Calculated properties

H/Ru(0001) (1 ML, fcc hollow), Ru atom (in HO4Ru; bonded to 4 O) of reacted RuO4 (turned into HO4Ru (with H from the slab, on Ru)), coverage = 0.99/nm2 / r²SCAN+rVV10 (remark: other products may be lower) / minimum Ru–O bond length: 1.68 angstrom / largest bonded Ru–O distance: 1.90 angstrom / vertical distance above the highest heavy atom of the adsorbate-free surface: 3.4 angstrom